DFT results

We ran DFT-HSE06 on Au1 S2 Sc1 (space group P63/mmc) and found that its theoretical VBM–CBM gap is 1.96 eV.
We ran DFT-HSE06 on H1 Lu1 S1 (space group P4/nmm) and found that its theoretical VBM–CBM gap is 1.12 eV.
We ran DFT-HSE06 on NaInO2 (space group R-3m) and found that its theoretical VBM–CBM gap is 3.65 eV. As measured, it has a band gap of 3.9 eV (powder).
We ran DFT-r2SCAN on Ba2 Ca1 P2 (space group Ibam) and found that its theoretical VBM–CBM gap is 0.84 eV.